Within DFT (r2SCAN), Ca2Pd3Zn [R-3m] is found to have a volumetric mass density of 6.900 g/cm3, a mean NN distance of 2.749 Å, a lattice parameter a of 5.602 Å, a lattice parameter c of 12.35 Å and a mean Zn-site bond distance (CN = 6) of 2.617 Å.
monoclinic Sr6STeSe4 [C2/m] (in the unit cell of Ba6STeSe4) was studied in DFT-PBEsol, where its calculated minimum direct band gap equals 2.201 eV.
Within DFT-PBEsol, rhombohedral LaGaCO [R-3m] (remark: doubtful) is found to have an average high-frequency dielectric constant of 10.02 and a mean long-wavelength refractive index of 3.165.
TiF [R-3m] (-2% biaxial strain in the (0001) plane) was studied in DFT (r2SCAN), where its electronic DOS in a window of about ±0.2 eV centered on the Fermi energy equals 0.319 states/eV per atom and its Fermi velocity averaged over the Fermi surface equals 1.927 10⁵ m/s.